| crystal | case | theory | remark | result |
|---|---|---|---|---|
| Mo(CO)6/β-Si3N4(0001) with 6.0 OH and 6.0 NH per nm² | coverage 0.67 per nm², intact | HSE06-D3//r2SCAN+rVV10 | not checked against measurements; the surface is metastable, as it has a lower form | adsorption energy (negative if bound) -0.67 eV |
| MoOCl4 adsorbed on Mo(110) precovered with 14.3 Zn per nm² | 1.12 nm² cell | r2SCAN+rVV10//rev-vdW-DF2 | the same calculation in rev-vdW-DF2 missed its lab check on clean surfaces | adsorption energy E_ads (negative = bound) -3.18 eV |
| SF6 adsorbed on bare monoclinic HfO2(-111) | coverage 0.76 per nm², intact | rev-vdW-DF2//r2SCAN+rVV10 | not checked against measurements | adsorption energy (negative if bound) -0.28 eV |
| GaCl3 adsorbed on amorphous Al2O3 with 7.2 OH per nm² | coverage 0.90 per nm², intact | rev-vdW-DF2//r2SCAN+rVV10 | not checked against measurements; one small patch, and a learned potential made the glass; counts from the monomer, though the vapour can be largely dimers; the surface is metastable, as it has a lower form; a bond of the surface opens | adsorption energy (negative if bound) -1.87 eV |
| Cl2 adsorbed on Si(110), with one H on each top Si atom | coverage 0.80 per nm², intact | rev-vdW-DF2//r2SCAN+rVV10 | not checked against measurements; at best metastable, as a reacted form is lower in r2SCAN+rVV10 | adsorption energy (negative if bound) -0.23 eV |
| benzene adsorbed on amorphous SiO2 with 4.1 OH per nm² | coverage 0.69 per nm², intact | r2SCAN+rVV10 | this method missed its lab check; one small patch, and a learned potential made the glass; the surface is metastable, as it has a lower form | adsorption energy (negative if bound) -0.66 eV |
| CH3CHCH2 adsorbate on the Hf/N-terminated HfN(100) facet | - | rev-vdW-DF2 | this method missed its lab check; the program warned about an electronic state | adsorption energy E_ads (negative = bound) -0.93 eV; E_f (vs. CH4(g), H2(g)) 1.90 eV |
| HBr on substrate-free monolayer h-BN | coverage 0.74 per nm², intact | RPBE-D3//r2SCAN+rVV10 | not checked against measurements | adsorption energy (negative if bound) -0.21 eV |
| trisilylamine adsorbed on bare InP(110) | coverage 0.68 per nm², intact | RPBE-D3//r2SCAN+rVV10 | the same calculation in r2SCAN+rVV10 missed its lab check | adsorption energy (negative if bound) -0.63 eV |
| SiH2I2 on clean anatase TiO2(101) | coverage 0.86 per nm², intact | rev-vdW-DF2//r2SCAN+rVV10 | not checked against measurements; at best metastable, as a reacted form is lower in r2SCAN+rVV10 | adsorption energy (negative if bound) -0.73 eV |
| Br2 adsorbed on Si0.5Ge0.5(100)-(2×1), with one H on each dimer atom | coverage 0.82 per nm², intact | HSE06-D3//r2SCAN+rVV10 | not checked against measurements; one random arrangement of the alloy; at best metastable, as a reacted form is lower in r2SCAN+rVV10 | adsorption energy (negative if bound) -0.47 eV |
| Al(CH3)2Br adsorbed on Al-terminated Al3Ti(110) | - | rev-vdW-DF2 | this method missed its lab check; an adsorbate has partly split; some starts fell apart, so it may be short-lived | adsorption energy E_ads (negative = bound) -1.17 eV; energy of formation from Al(s), HBr(g), CH4(g) and H2(g) -1.02 eV |